Calculated properties

| formula | symmetry | system | method | remark | net magnetic moment μ [μB per atom] |
|---|---|---|---|---|---|
| MnZn2N3 | Cmc21 | - | r2SCAN+rVV10 | not the ground state | 0.33 |
| TiMnSb | Pnma, no. 62 | - | DFT (PBEsol) | - | 0.67 |
| Co3NiO8 | R-3m | sheet, 2 layers | rVV10 | - | 0.25 |
| CoPt₄ | I4/m, no. 87 | - | hybrid DFT (HSE06) | - | 0.80 |
| Cr₄AgZnSe₈ | F4̄3m, no. 216 | - | hybrid DFT (HSE06) | - | 0.81 |
| TiCu2 | P63/mmc | (10-10) surface, 12.5 Å film | DFT (r2SCAN) | - | 0.56 |
| Ta₂CrS₅Se | Cm, no. 8 | 2D sheet, 1 layer | DFT (PBEsol) | - | 0.22 |
| tetrataenite (FeNi) | - | (110) surface, 3.5 Å film | DFT (r2SCAN) | - | 1.87 |
| InNiF₆ | R3̄, no. 148 | - | DFT (PBEsol) | - | 0.12 |
| Ti₃Ru(110) slab | Fm3̄m, no. 225 | 8.8 Å film | BEEF-vdW | - | 0.52 |
| NbCo(101̄0) slab | P6₃/mmc, no. 194 | 4.3 Å film | DFT (r2SCAN) | - | 0.66 |
| MgV₄S₈ | F4̄3m, no. 216 | - | DFT (r2SCAN) | - | 0.46 |
| V₂MnRu₃(101) slab | P4/mmm, no. 123 | 8.5 Å film | DFT (PBEsol) | not the ground state | 0.61 |
| Ba₃FeTaNbO₉ | P3m1, no. 156 | - | PBEsol+SOC | - | 0.27 |
| CaIrCoSi2 | I-4m2 | (100) surface, 4.0 Å film | hybrid DFT (HSE06) | - | 0.35 |
| Co2PtNi | I4/mmm | (100) surface, 7.2 Å film | hybrid DFT (HSE06) | - | 1.38 |
| Ir3Co | I4/mmm | (100) surface, 7.5 Å film | DFT (PBEsol) | - | 0.46 |
| CoNi₃Cu₂(100) slab | Pmn2₁, no. 31 | 3.7 Å film | hybrid DFT (HSE06) | - | 0.80 |
| MgMnP(100) slab | P4/nmm, no. 129 | 5.6 Å film | HSEsol | - | 1.33 |
| La₂ZnVO₆ | R3̄, no. 148 | - | DFT (PBEsol) | - | 0.10 |
| antiperovskite InCo₃N | - | - | hybrid DFT (HSE06) | - | 0.62 |
| Sc₂ZrTi₃Mn₂P₄ | Cm, no. 8 | - | r2SCAN+rVV10 | doubtful | 0.34 |
| SrPuO₄(112̄0) slab | R3̄m, no. 166 | 5.8 Å film | LDA+U | - | 0.38 |
| Mn2CoSn | F-43m | (110) surface, 4.2 Å film | DFT (r2SCAN) | - | 2.33 |
| BaFe₂H₆ | - | (101̄1) surface slab, about 9 Å thick (on the ordered crystal's own axes), with Cl for the outermost H | hybrid DFT (HSE06) | doubtful: the cells may differ in a second way, such as a distortion that only some of them made, so their differences needn't come from the stated change | 0.59 |
| V₂CrS₆ | C2/m, no. 12 | - | r2SCAN+D3(BJ) | - | 0.46 |
| CoPtNi3 | R3m | (11-20) surface, 5.1 Å film | hybrid DFT (HSE06) | - | 1.09 |
| Cs2MnBr6 | Fm-3m | - | r2SCAN+rVV10 | - | 0.33 |
| MnNi₅(101̄0) slab | P6̄2m, no. 189 | 7.4 Å film | DFT (r2SCAN) | - | 1.26 |
| EuIn₂Ir₄Ge₄(001) slab | I4̄2m, no. 121 | 8.7 Å film | DFT (PBEsol) | - | 0.63 |
| Fe₈Co(100) slab | I4/mmm, no. 139 | 8.4 Å film | DFT (r2SCAN) | - | 2.79 |
| Rb₂IrO₂F₄(110) slab | C2/m, no. 12 | 5.2 Å film | DFT (r2SCAN) | - | 0.11 |